## HfO2/SiO2 on Si(110), Si dangling bond (backed by three Si, a centre of the Pb family) with added F near the interface, 0.9 Å into the Si from interface 1, the upper (110) face of Si against SiO2
r2SCAN results
remark: one site in one model; the site was built around H, so may be tight; a lower structure may be missing; not checked against measurements
binding energy ΔE_b at E_F − E_V(Si) = 0 (reference: F interstitial 6.5 Å into the Si, positive for a bound state): 1.98 eV
E_bind w.r.t. interstitial F lying 6.5 Å into the Si (mid-gap Fermi energy in Si, positive for exothermic binding): 2.44 eV
binding energy relative to interstitial F at a depth of 6.5 Å in the Si (positive if bound) with the Fermi level at the Si conduction band minimum: 2.39 eV